Calculated properties

At the optB88-vdW//rev-vdW-DF2 level, the reaction Ru(hfac)2(CO)2* → Ru(CF3C(O)CC(CF3)O)(hfac)(CO)2* + H* on Ru(0001) precovered with 3.8 CO per nm² (1.59 nm² cell, hfac: hexafluoroacetylacetonate) (remark: the same calculation in rev-vdW-DF2 missed its lab check on clean surfaces' barriers; the barrier may be too high, as the path starts above the reactants' lowest state; any barrier to entering the layer is left out) shows an energy of the transition state relative to the gas-phase reactant of -1.92 eV.

At the RPBE//rev-vdW-DF2 level, the reaction Mo(CH2CHCH2)Cp(CO)2* → Mo(CH2CCH2)Cp(CO)2* + H* on Mo(321) precovered with 10.8 O per nm² (1.67 nm² cell) shows an energy of the transition state relative to the gas-phase reactant of 2.10 eV.

According to RPBE//rev-vdW-DF2, the reaction Ir(acac)3* → Ir(acac)2* + acac* on Ir(211) precovered with 1.1 acac per nm² (1.82 nm² cell, acac: acetylacetonate) (remark: any barrier to entering the layer is left out; DFT didn't follow the whole path) has an energy of the transition state relative to the gas-phase reactant of 2.30 eV.